Calculated properties

TaW6Co (P4/mmm) by HSE12s => computed band gap E_g 0.00 eV
PtSSe (P3m1), +0.5% axial strain in the [11-20] direction by r²SCAN+D3(BJ) => elastic strain energy 0.223 meV/atom, σ (uniaxial, tension positive) 0.707 GPa
LaYAl2O6 (Imm2), at 6 GPa by PBEsol => electron effective mass 0.75 m_0
Zn3As2 (R-3c) by WC => DOS within ~0.2 eV of E_F 0.050 states/eV per atom
TiMnF6 (P-1) by HSE06 => net magnetic moment μ 0.00 Bohr magnetons per atom
Ni3Co4Pt (Pmm2), +2% equibiaxial strain in (010), other strain components zero by r2SCAN => net magnetic moment μ 1.27 Bohr magnetons per atom
Cu2SiSe2S (Cmc21) by HSE06 => computed band gap E_g 1.98 eV
Zn2Si2PSb2As (P1), P1 order with 50% unlike pairs by rMS-RPBEl (remark: doubtful: it includes the strain energy of another functional's geometry) => energy relative to the C2 ordering -3.361 meV/atom